DFT results

crystal; case; method; remark; log₁₀ of the forward rate constant k_f (s⁻¹) at 200 °C; log₁₀ of the forward rate constant k_f (s⁻¹) at 300 °C; log₁₀ of the forward rate constant k_f (s⁻¹) at 400 °C
reaction Ru(CH3C(O)CHC(CH2)O)(acac)(CO)2* → Ru(acac)(CO)2* + CH3C(O)CHC(CH2)O* on Ru(0001) precovered with 15.7 Si per nm²; 1.59 nm² cell, acac: acetylacetonate; harmonic transition-state theory on rev-vdW-DF2; "this method missed its lab check on clean surfaces' barriers; an adsorbed state may be short-lived; the search may have missed a lower arrangement of the layer; the barrier may be far too high, as the top wasn't joined to the reactant; no saddle, as the path falls straight to the products; further bonds break past the saddle"; 7.2; 8.0; 8.5